Simulation summary

We ran HSE06 on F4La2S2Sr (I4/mmm, no. 139) (biaxially strained by -1% in the (001) plane) and found that its minimum optical phonon frequency ω_min at the Γ point (imaginary modes negative) is 73.52 cm-1.